DFT results

bare W(110) versus amorphous Si3N4 with surface densities of 4.3 nm⁻² NH2 and 4.3 nm⁻² NH, initial uptake of HfCl4 after the inhibitor iodoethane (100 Pa; a layer with a one-molecule gap in each cell wherever it stays), precursor partial pressure 10 Pa; transition-state theory on optB88-vdW//r²SCAN+rVV10 (no better than guessing on published processes) (remark: r2SCAN+rVV10 missed its lab check on sticking probabilities; first steps on ideal surfaces, not a film's selectivity; one patch of a glass that a learned potential made; the slab has a lower form; this approach missed its lab check on selectivity; uptake on Si3N4 may be too high; uptake on W(110) may be too high); log10(R_W(110)/R_Si3N4) for uptake at 150 °C: 0.0; log10(R_W(110)/R_Si3N4) for uptake at 250 °C: -0.5